Computed values

formation of cyclo[C(CH)CHCHCHCH]* and H* from cyclo[C(CH2)CHCHCHCH]* on the Ru(0001) facet by rev-vdW-DF2 (remark: this method missed its lab check) => activation barrier from the adsorbed reactant 0.71 eV, energy of the transition state relative to the gas-phase reactant -3.10 eV
m-HfO2, Ir interstitial, net spin 0 μB at charge +3 and 1 μB at charge +2 by HISS (remark: a lower electronic state was found; an unsure charge correction; such barriers missed their lab check, and real ones can be far lower) => Marcus capture barrier (electron capture at charge +3) 0.30 eV
gaseous Si(OMe)3(OCH2CF3)⁺, doublet, cation of: trimethoxy(2,2,2-trifluoroethoxy)silane by ωB97X-D3(BJ) => zero-point energy 4.787 eV
polar orthorhombic (space group No. 29) ZrO2 with Si on 3.12% of cation sites and uncompensated V_O on 3.12% of the O sublattice, stress-free, one quasi-random Zr31SiO62 cell by r2SCAN (remark: not checked against measurements) => Hill bulk modulus 194 GPa, Hill shear modulus 95 GPa